Formula	Space group	Functional	Result
LiBaSbSe3	Pbam	r²SCAN+rVV10	Ba 5p electron count per atom (filled states) 6.0; barium 5p band centre (filled states only, valence band top at zero) -12.31 eV; Sb 5s electron count per atom (filled states) 1.8; antimony 5s band centre (filled states only, valence band top at zero) -8.33 eV; Sb 5p electron count per atom (filled states) 2.7; Se 4p electron count per atom (filled states) 5.0
YRhIrB2	I-4m2	r²SCAN	Y 4d electron count per atom (filled states) 1.9; yttrium 4d band centre (filled states only, Fermi level at zero) -3.25 eV; Rh 4d electron count per atom (filled states) 8.1; rhodium 4d band centre (filled states only, Fermi level at zero) -3.77 eV; Ir 5d electron count per atom (filled states) 7.8; iridium 5d band centre (filled states only, Fermi level at zero) -4.03 eV
Pb2InBr5	P21/c	r²SCAN+rVV10	Pb 6s electron count per atom (filled states) 2.0; lead 6s band centre (filled states only, valence band top at zero) -6.94 eV; Pb 6p electron count per atom (filled states) 1.4; In 5s electron count per atom (filled states) 1.9; indium 5s band centre (filled states only, valence band top at zero) -2.14 eV; In 5p electron count per atom (filled states) 0.8
KC4O2F2	P2/c	r²SCAN	F 2p electron count per atom (filled states) 5.3; fluorine 2p band centre (filled states only, valence band top at zero) -6.26 eV